First-principles data

| Crystal | Space group | Theory | Density [g/cc] | Energy relative to the most stable decomposition products [meV atom⁻¹] | Atomization energy per atom [eV/atom] | Fermi-level density of states [per eV per atom] |
|---|---|---|---|---|---|---|
| trigonal Hf3CN2 | #164 | r²SCAN | 13.39 | 19 | 7.77 | 0.26 |